{"formula": "copper(I) iodide-V", "xc": "HSE", "theoretical minimum direct band gap [eV]": 2.86, "observed": "CuI (γ, zincblende, F-43m): band gap = 3.12 eV (0 K, direct)"}
{"formula": "CsAuBrCl2", "sg": "I4/mmm", "xc": "HSE", "theoretical minimum direct band gap [eV]": 1.14, "theoretical band gap including spin-orbit coupling [eV]": 1.08}
{"formula": "cubic Ag3ClS", "sg": "#221", "xc": "HSE", "theoretical minimum direct band gap [eV]": 3.34}
{"formula": "triclinic AlF5Li2", "sg": "#2", "xc": "r²SCAN", "theoretical minimum direct band gap [eV]": 9.01}